Computed values

α-cristobalite SiO2(101) with 4.9 single silanols per nm², band of the rock of CH3 bonded to C (mixed with the Si-O stretch of O bonded to Mo and Si; Mo-O stretch of O bonded to Mo and Si; the lower in wavenumber of 2 such; one mode per cell) at the reacting site after the step O-MoCl4* + AlEt3 → O-MoEtCl3* + AlEt2Cl (earlier: MoCl5 binds at O-H and loses Cl as HCl), 1.6 nm² cell by r2SCAN+rVV10 (remark: such values missed their lab check in r2SCAN+rVV10; the product may have lower forms) -> vibrational frequency in the harmonic approximation 921 cm^-1
amorphous ternary oxide containing indium and gallium in a mole ratio of 3 to 1, O atom (bonded to 3 In; 3.94 Å from the defect) at an O vacancy (charge +2; the missing O was bonded to 2 In and 1 Ga; nearest metals Ga at 2.3 Å, In at 2.5 Å, In at 2.5 Å, Ga at 2.6 Å and In at 2.9 Å) by LAK on r2SCAN geometries (remark: such values missed their lab check; a learned potential made the glass) -> C_Q (e²qQ/h) of ¹⁷O 2.61 MHz
Si(100)-(2×1), with one Br on each dimer atom, one impact of a neutral 50 eV Ar atom, incident at 75° from the normal, on a line that passes 1.18 Å from Br 2.1 Å above the top and 0.66 Å from Br 2.1 Å above the top, slab at 0 K, depths below the host's highest atom, negative above it by r2SCAN molecular dynamics (remark: one trajectory, not a mean) -> projectile depth position (t = 25.9 fs) -4.89 Å, projectile depth position (t = 30.1 fs) -4.73 Å, projectile depth position (t = 63.8 fs) -3.53 Å, projectile depth position (t = 79.4 fs) -3.27 Å, projectile depth position (t = 94.7 fs) -3.57 Å, projectile depth position (t = 129.8 fs) -4.76 Å
o-hafnium oxide (Pca2_1, #29), scandium at the hafnium position complexed with tantalum at the hafnium position, charge -1, spin 1/2, about C1 symmetry, nucleus: Ta with 7 O at 1.98 to 2.33 Å, part of the defect and with the most spin by DD-PBE0 on HSE06 geometries (remark: transition-metal guests' couplings missed their lab check; the electron may be partly the host's own; the orbital term is left out, and may be large; the isotropic part lacks core polarization) -> tantalum-181 axial hyperfine constant (A∥ − a)/2 -76.3 MHz
gas-phase dissociative ionization e⁻ + TeH(NHtBu) → Te(NHtBu) + H⁺ + 2 e⁻ by r2SCAN-D4//ωB97X-D3(BJ) (remark: not checked against measurements) -> thermodynamic threshold (T = 0 K) 16.06 eV
reaction Ru(cymene)(tmm)* → Ru(cymene)* + tmm* on Ru(0001) precovered with 5.0 O per nm², 1.59 nm² cell, cymene: p-cymene, tmm: trimethylenemethane by rev-vdW-DF2 (remark: this method missed its lab check on clean surfaces' barriers; the path may rise further; only an estimate, as no saddle converged) -> forward barrier E_a,fwd, referenced to the adsorbed reactant 1.32 eV
gaseous GeMe(CF3), name: methyl(trifluoromethyl)germanium by binary-encounter-Bethe (BEB) theory on G0W0 levels//ωB97X-D3(BJ) (remark: not checked against measurements) -> total electron-impact ionization cross section at 10 eV 0.0797 Å², total electron-impact ionization cross section at 12 eV 0.477 Å², total electron-impact ionization cross section at 15 eV 1.20 Å², total electron-impact ionization cross section at 20 eV 3.21 Å², total electron-impact ionization cross section at 30 eV 6.75 Å², total electron-impact ionization cross section at 50 eV 10.1 Å²
hexagonal aluminum nitride (P6_3mc, #186), interstitial Li at the threading mixed (a+c) dislocation, b = 1/3⟨11-23⟩, line direction [0001], slip plane (1-100), lowest-energy core found, one defect every 10.0 Å along the line by HSE06 on r2SCAN geometries (remark: the same calculation in r2SCAN missed its lab check in Si; the core shifts or is rebuilt, so it depends on the defects' spacing; may not be converged with the cell's size) -> defect–dislocation binding energy at E_F = E_V + 1.35 eV, positive for attraction 1.22 eV, defect–dislocation binding energy at E_F = E_V + 4.15 eV, positive for attraction 4.19 eV